First-principles data

With mBEEF, we obtain for NbTe$_{5}$ (space group Cmcm, #63) a density of states within about 0.4 eV of the Fermi level of 0.438 states/eV per atom.
Calculations on Ti$_{5}$W (space group Cmmm, #65) with r²SCAN yield a density of states within about 0.4 eV of the Fermi level of 1.321 states/eV per atom.